DFT results

amorphous Si2N2O, reaction Si-O + HF → Si-F + H-O of one molecule with one Si-O bond, at one 1.64 Å bond picked as typical, with the attacked Si bonded to 1 O and 3 N, and the leaving O to 2 Si at an angle of 122° to the bond
functional: transition-state theory on r2SCAN+rVV10
remark: not checked against measurements; a learned potential made the glass; other bonds change too; the highest of 2 saddles; the attacked bond doesn't fully break; a higher saddle may lie on the way; no tunnelling or back reaction
decadic logarithm of the kinetic prefactor in s⁻¹ with the zero-point vibrational term at 900 °C: 12.4

amorphous SiO$_2$ with a surface OH density of 4.1 nm⁻², etch step (*O)3SiF + HBr(g) → (*O)2SiBrF + *OH (HBr breaking the Si-O back bond), Si site with initial bond lengths Si-F 1.56 Å and Si-O 1.61, 1.62, 1.63 Å, breaking the 1.63 Å bond, 1.45 nm² cell
functional: HSE06-D3(BJ)//r2SCAN+rVV10
remark: not checked against measurements; one patch of a glass that a learned potential made; one site of one small amorphous model; the surface is metastable, as it has a lower form
E$_{ads}$ = E(surface + reactant) − E(surface) − E(reactant): -0.60 eV
ΔE (separated reactants → product): -0.92 eV
ΔE$_{rxn}$ (separated reactants → product, best site found): -1.00 eV